compound; theory; remark; electron barrier [eV]; hole barrier [eV]
perovskite KMgH3(110) covered by monoclinic Pt5Se4(001); r2SCAN+rVV10 with HSE06 band edges; this method failed a lab check: a barrier's change between two metals on one substrate; 1.15; 2.46
YH2 deposited on 3C-SiC(110); r2SCAN with HSE06 band edges; this method failed its lab check; 0.43; 1.79